Calculated properties

We ran r²SCAN on Zn substituting for Ni at the (011) twin boundary in MnP-type NiSi (one solute atom per 0.66 nm²) (remark: not checked against measurements) and found that its Rice-Wang ΔW$_{sep}$ per solute, no solute migration to a better surface site after cleavage (< 0 embrittling) is -0.49 eV, its ΔW$_{sep}$ per unit area, no solute redistribution after cleavage is -0.12 J m⁻² and its surface segregation energy from a substitutional site in bulk NiSi, solute left at its as-cleaved site (negative if bound) is -1.08 eV. When RuAl (CsCl prototype), Σ5 (210)[001] symmetric tilt GB, Cu on Ru site (one solute atom per 1.19 nm²) is calculated with r²SCAN (remark: not checked against measurements; the host has moments that may be an artifact), the Rice-Wang ΔW$_{sep}$ per solute, no solute migration to a better surface site after cleavage (< 0 embrittling) is -0.23 eV, the ΔW$_{sep}$ per unit area, no solute redistribution after cleavage is -0.03 J m⁻² and the surface segregation energy from a substitutional site in bulk RuAl, solute left at its as-cleaved site (negative if bound) is -0.18 eV.